{"compound": "amorphous InGaZnO4", "system": "O atom (neighbours Zn at 1.94 Å (which has 4 O), Zn at 2.04 Å (4 O), In at 2.16 Å (5 O), In at 2.17 Å (6 O); 3.98 Å from the defect) at an O vacancy (charge 0; the missing O was bonded to 1 In, 1 Ga and 1 Zn; nearest metals Zn at 1.6 Å, Ga at 1.9 Å, In at 1.9 Å, Ga at 2.6 Å and Ga at 3.0 Å), 1 eV broadening, energy scale calibrated to ZnO's measured peak", "method": "LAK with a full core hole on r2SCAN geometries", "remark": "such values missed their lab check; a learned potential made the glass", "E_onset (O K-edge, σ = 0.25 Mb) [eV]": 531.56, "spectral centroid Ec of the oxygen K-edge absorption in the range 528 to 548 eV [eV]": 538.70, "1st peak energy in O K-XANES (of 3 peaks) [eV]": 533.6, "O K-edge XAS peak position (peak 2 of 3) [eV]": 537.5, "O K-edge photoabsorption peak location (no. 3 of 3) [eV]": 542.2}